Calculated properties

We ran r²SCAN with HSE06 band edges on Ga2InN3 [Cmc2_1, orthorhombic] and found that its p-type doping limit above the VBM is 0.07 eV and its n-type Fermi-level limit below the conduction band edge is -1.45 eV.
We ran r²SCAN with HSE06 band edges on stannite-type CuInS4Zn2 and found that its p-type doping limit above the VBM is 0.40 eV and its n-type Fermi-level limit below the conduction band edge is 0.42 eV.
When HT-clinoenstatite MgO3Si is calculated with r²SCAN with HSE06 band edges (remark: only lower bounds), the p-type doping limit above the VBM is 0.94 eV and the n-type Fermi-level limit below the conduction band edge is 0.97 eV.
When Sr2YTaO6 [P21/c] is calculated with r²SCAN with HSE06 band edges (remark: only lower bounds), the p-type doping limit above the VBM is 1.56 eV.
We ran r²SCAN with HSE06 band edges on β-HfMo2O8 [C2/c, monoclinic] and found that its p-type doping limit above the VBM is 1.90 eV.
We ran r²SCAN+rVV10 with HSE06 band edges on AsBaCaMgP [Cmc2_1, orthorhombic] and found that its p-type doping limit above the VBM is -0.28 eV and its n-type Fermi-level limit below the conduction band edge is -0.66 eV.
When C7H10Al3FNO12P3 [P-1, triclinic] is calculated with r²SCAN+rVV10 with HSE06 band edges (remark: only lower bounds), the p-type doping limit above the VBM is 2.72 eV.
When Mg2Al2S5 [P-3m1] is calculated with r²SCAN+rVV10 with HSE06 band edges, the p-type doping limit above the VBM is 0.95 eV and the n-type Fermi-level limit below the conduction band edge is 0.74 eV.
When stannite Cu2GeSe4Zn is calculated with r²SCAN with HSE06 band edges, the p-type doping limit above the VBM is 0.07 eV and the n-type Fermi-level limit below the conduction band edge is 0.29 eV.
When rutile F2Mg [P4_2/mnm, tetragonal] is calculated with r²SCAN with HSE06 band edges (remark: only lower bounds), the p-type doping limit above the VBM is -0.33 eV.
When laurionite-type HIOPb is calculated with r²SCAN with HSE06 band edges, the p-type doping limit above the VBM is 0.66 eV.
We ran r²SCAN+rVV10 with HSE06 band edges on rock-salt BaS [Fm-3m] and found that its p-type doping limit above the VBM is -0.18 eV and its n-type Fermi-level limit below the conduction band edge is -1.68 eV.
When C-type Dy2O3 is calculated with r²SCAN with HSE06 band edges, the p-type doping limit above the VBM is 0.58 eV and the n-type Fermi-level limit below the conduction band edge is -0.07 eV.
We ran r²SCAN+rVV10 with HSE06 band edges on CF2Sc2 [P-3m1, trigonal] and found that its p-type doping limit above the VBM is 0.52 eV and its n-type Fermi-level limit below the conduction band edge is -1.19 eV.
When AgBHg2S4 [Pmn2_1, orthorhombic] is calculated with r²SCAN with HSE06 band edges, the p-type doping limit above the VBM is 0.56 eV and the n-type Fermi-level limit below the conduction band edge is 0.49 eV.
When Ba2GeS10Sb4 [P4_2/mbc, tetragonal] is calculated with r²SCAN+rVV10 with HSE06 band edges, the p-type doping limit above the VBM is 0.32 eV and the n-type Fermi-level limit below the conduction band edge is 0.42 eV.
We ran r²SCAN with HSE06 band edges on CuInS5Zn3 [P1, triclinic] and found that its p-type doping limit above the VBM is 0.51 eV and its n-type Fermi-level limit below the conduction band edge is 0.63 eV.
We ran r²SCAN with HSE06 band edges on AgCuO2 [C2/m, monoclinic] and found that its p-type doping limit above the VBM is -1.05 eV and its n-type Fermi-level limit below the conduction band edge is -0.69 eV.
When BeTe2Zn [Pmn2_1, orthorhombic] is calculated with r²SCAN+rVV10 with HSE06 band edges, the p-type doping limit above the VBM is -0.85 eV and the n-type Fermi-level limit below the conduction band edge is 0.87 eV.
When O5PdSe2 [C2/c, monoclinic] is calculated with r²SCAN+rVV10 with HSE06 band edges, the p-type doping limit above the VBM is -0.27 eV and the n-type Fermi-level limit below the conduction band edge is 0.35 eV.
We ran r²SCAN with HSE06 band edges on CuSi2P3 [Cc] and found that its p-type doping limit above the VBM is -0.49 eV and its n-type Fermi-level limit below the conduction band edge is -0.38 eV.
When alpha-SeSn [Pnma, orthorhombic] is calculated with r²SCAN+rVV10 with HSE06 band edges, the p-type doping limit above the VBM is -0.40 eV and the n-type Fermi-level limit below the conduction band edge is -0.04 eV.
When C9H21P [P-1, triclinic] is calculated with r²SCAN+rVV10 with HSE06 band edges, the p-type doping limit above the VBM is 1.03 eV and the n-type Fermi-level limit below the conduction band edge is 0.60 eV.
We ran r²SCAN with HSE06 band edges on Cu2MgSe4Sn [I-4, tetragonal] and found that its p-type doping limit above the VBM is 0.25 eV and its n-type Fermi-level limit below the conduction band edge is 0.25 eV.